Calculated properties

PBEsol + Boltzmann transport run on fcc Cu(111) with one substitutional Al atom per cell in its top layer, 89 Å² surface cell (remark: the same calculation in r2SCAN missed its lab check) finished: degree of diffuse electron scattering, 1 - p (0 when purely specular) = 0.309, slope of film resistivity versus inverse thickness per surface, thick-film limit = 3.57 μΩ cm nm, σ_diff per defect = 9.6 Å², Δ(ρt) relative to the clean surface, per defect per nm² = 1.11 μΩ cm nm
harmonic transition-state theory on RPBE//rev-vdW-DF2 run on reaction Al(CH3CH(CH2)CH3)(N(CH3)2)* → Al(CH3CH(CH2)CH3)* + N(CH3)2* on Al-terminated γ-TiAl(110) finished: log10 of the forward rate coefficient in s⁻¹ at 200 °C = 6.8, log10 of the forward rate coefficient in s⁻¹ at 300 °C = 8.0, log10 of the forward rate coefficient in s⁻¹ at 400 °C = 8.8, 300 °C reverse rate constant per site at unit coverages, log10(k/s⁻¹) = 9.3
r²SCAN ΔSCF on r²SCAN+rVV10 geometries run on bare Si(100), with buckled dimers (p(2×2)), C atom (bonded to H and 2 C, and to Si of the surface) of intact adsorbed CoCp(CO)2, coverage 0.85 per nm² (remark: its lab check passed, but had no case like this; partly dissociated, with a bond stretched by over 18%) finished: C 1s BE (vs. E_vac of the adsorbate-free surface, one-point calibration to experiment) = 289.55 eV
detailed balance with unit sticking on optB88-vdW//rev-vdW-DF2 run on adsorbed CH3Cl on the Si termination of C49-TiSi2(021) (indexed with a < c < b) (remark: the same calculation in rev-vdW-DF2 missed its lab check on binding energies) finished: log10 of the desorption rate constant in s⁻¹ at 200 °C = 11.2, log10 of the desorption rate constant in s⁻¹ at 300 °C = 11.6, log10 of the desorption rate constant in s⁻¹ at 400 °C = 11.9
transition-state theory on rev-vdW-DF2//r²SCAN+rVV10 run on β-Si3N4(0001) terminated with 6.0 OH and 6.0 NH groups per nm², reaction O-H* + HfCl4 → O-HfCl3* + HCl (first ligand exchange), 1.50 nm² cell (remark: r2SCAN+rVV10 missed its lab check on barriers; a lower path may exist; the products lie above the transition state) finished: log10 of the number of barrier crossings per second per free site from the gas at 1 Torr, 100 °C = -4.6, log10 of the number of barrier crossings per second per free site from the gas at 1 Torr, 200 °C = -3.7, log10 of the number of barrier crossings per second per free site from the gas at 1 Torr, 300 °C = -3.0, log10 of the number of barrier crossings per second per free site from the gas at 1 Torr, 400 °C = -2.5, log10 of the rate constant in s⁻¹ from the adsorbed state at 100 °C = -2.8, log10 of the rate constant in s⁻¹ from the adsorbed state at 200 °C = 0.4
r²SCAN-D4//ωB97X-D3(BJ) run on the gas-phase dissociative ionization e⁻ + Mo(allyl)(CO)2 → Mo(CO)2 + allyl⁺ + 2 e⁻ (remark: not checked against measurements; a ground state's spin is unsure) finished: thermochemical onset at 0 K = 11.11 eV
ωB97M-V/SMD//B3LYP-D4 run on aqueous cleavage of the Si-Si bond of Si(OH)3-SiH2CH3 (a cluster model of carbon-doped silicon) by OH⁻, 3 further explicit waters, etchant at 1 mol/L, an alternative to the lowest path found, associative path (remark: this method missed its lab check) finished: Gibbs free energy barrier at 25 °C (largest rise from the reactants or any preceding minimum) = 47.4 kJ mol⁻¹
HISS run on HfO2 [Pca21], Lu on Hf's site, net spin 2 μB at charge +1 and 1 μB at charge 0 (remark: the same atoms are lower as another defect; the host itself traps this carrier about as well; this method missed its lab check) finished: trap level Et − Ev (0/+1) = 0.88 eV, trap depth Ec − Et (0/+1) = 6.09 eV
r²SCAN+rVV10 run on F2/(2×2)-O/Ru(0001) with a quarter monolayer of hcp-site O, coverage 0.99 per nm², reacted: split into 2 × F (on Ru), 1 F-F bond opened finished: shortest adsorbate–surface F–Ru distance = 1.92 angstrom
r²SCAN with HSE06 band edges run on ordered Hf0.5Zr0.5O2 [#4], Cu substituting for Hf, an ordered alloy (remark: a further charge may be stable; this method missed its lab check) finished: minimum stable charge state = -3 e
r²SCAN+rVV10//rev-vdW-DF2 run on elementary step cyclo-C6* → open-chain C6* over Al-terminated Al3Ta(110), chain-C6: a chain of bare carbon atoms, ring-C6: a ring of bare carbon atoms (remark: not checked against measurements) finished: reaction energy E_rxn, non-interacting separate adsorbates = -1.06 eV
rev-vdW-DF2 run on Ni_W defect in a free-standing 2H-WS2 monolayer finished: stable charge state at midgap Fermi level = 0.00 e
vdW-DF2 run on SiMe4 adsorbed on bare CoSi2(111), ending in a Si-Co-Si trilayer, coverage 0.91 per nm², intact (remark: not checked against measurements) finished: adsorption energy E_ads (negative = exothermic) = -0.36 eV
transition-state theory on HSE06-D3(BJ)//r²SCAN+rVV10 run on amorphous Al2O3 with 7.2 OH per nm², reaction O-H* + MoOCl4 → O-MoOCl3* + HCl, 1.11 nm² cell, gas at 10 Pa (remark: not checked against measurements; one patch of a glass that a learned potential made; other bonds change too; the slab has a lower form) finished: kB T² d ln k_des/dT for the gaseous product at 250 °C = 0.45 eV, log10 of the desorption rate constant of the gaseous product in s⁻¹ at 250 °C = 10.1
PBE0-D3(BJ)/SMD//B3LYP-D4 with no outer waters run on aqueous conversion of [BiCl(OH)(H2O)4]⁺ (pentagonal pyramidal, singlet) to [BiCl(OH)(H2O)2]⁺ (seesaw, singlet), balanced by liquid water (remark: not checked against measurements) finished: Gibbs energy change under standard-state conditions at 25 °C = -8.1 kJ mol⁻¹
r²SCAN+rVV10 run on a single Cu adatom on Ta(110) with Sn in a quarter of its top layer (remark: this method missed its lab check on metal adatoms; the added element's arrangement is assumed) finished: E_ads (vs. isolated atom, negative = bound) = -3.713 eV